Calculated properties

tetragonal WSi2 (I4/mmm, No. 139), -2.25% uniaxial strain along [100] / DFT-PBE / cell length c: 7.894 Å / calculated density: 9.850 g/cm^3 / average distance from each atom to its closest neighbor: 2.615 Å / distance from silicon to the closest atom in its first coordination shell: 2.615 Å / maximum first-shell Si–neighbour separation r_max: 2.639 Å / mean transverse strain ε_trans: 0.444 %; vs measured: unstrained WSi2 (C11, I4/mmm): a = 3.211, c = 7.868 Å; unstrained WSi2 (tetragonal, I4/mmm): density 9.857 g/cm³
Ge2Si3C5 (P3m1, No. 156) / DFT-PBE / calculated density: 4.271 g/cm^3 / average distance from each atom to its closest neighbor: 1.922 Å / lattice parameter a: 3.167 Å / cell length c: 12.96 Å / Ge-site bond length averaged over the 4 nearest neighbours: 1.969 Å